First-principles data

Q: What does HSE give for Y on Mo's site beside a vacancy of Se in free-standing monolayer 2H-MoSe2 (remark: such sites, shapes and spins missed their lab check)?
A: The distance from the Y atom to its nearest neighbour, Se (charge -2) is 2.70 Å and the Bader charge of the Y atom (charge -2) is 1.72 e.